MgMnP in P4/nmm was studied in DFT-r2SCAN, where its absorptive part of the interband relative permittivity at 0.5 eV equals 19, its absorptive part of the interband relative permittivity at 0.75 eV equals 12, its absorptive part of the interband relative permittivity at 1 eV equals 12, its absorptive part of the interband relative permittivity at 1.25 eV equals 12, its absorptive part of the interband relative permittivity at 1.5 eV equals 14 and its absorptive part of the interband relative permittivity at 2 eV equals 15.
Within r²SCAN+rVV10, C26H8F2N4S4 in P-1 is found to have a fluorine electric field gradient (Vzz) of 27.5 ×10²¹ V/m² and a (Vxx − Vyy)/Vzz at the F site of 0.19.
Within r²SCAN + spin-orbit coupling, O8P2Rb2Ti in P-3 is found to have a valence-band spin splitting Δv of 0.00 meV, a spin-splitting coefficient αVB of 0.00 eV Å, a spin-orbit-induced spin splitting in the conduction band of 0.00 meV and a conduction-band spin-splitting coefficient α of 0.00 eV Å.
Within r²SCAN+U, CoO6RuY2 in P2_1/c is found to have an electron DOS effective mass of 4.7 m_0, a NC (300 K) of 2.6e+20 cm⁻³, a separation between the lowest conduction band and the next one of the same spin of 0.04 eV, a hole effective mass of 4.6 m_0, a mdh* of 9.9 m_0 and a hole effective density of states (Nv) at room temperature of 7.9e+20 cm⁻³.